First-principles data

LDA gives VMoN<sub>2</sub> in P-3m1 an electronic DOS in a window of about ±0.2 eV centered on the Fermi energy of 0.487 states/eV per atom and an avg. Fermi velocity v<sub>F</sub> of 4.817 10⁵ m/s.
LDA predicts that a 2D sheet of alpha-tin(II) oxide (N = 4 layers) has an ionization potential of 4.51 eV. In experiments on SnO (P4/nmm), the ionisation energy is 4.65 eV (film, p-type, measured in air, photoelectron spectroscopy in air).
PBE0@PBE predicts that a neutral Se antisite on the S site (Se<sub>S</sub>) (site 2 of 4) in ordered Mg<sub>0.4</sub>Zn<sub>0.6</sub>S<sub>0.8</sub>Se<sub>0.2</sub> in Cm (calculated in a cell of 30 atoms) has a theoretical largest energy gap near the Fermi level of 3.730 eV and a theoretical energy separation between the highest filled and lowest empty states of 3.730 eV.
PET-MAD-S 1.6 (machine-learned potential) predicts that the (11-20) surface of TlNaF2 in R-3m (3.5 Å film) has a surface energy of 0.19 J/m2.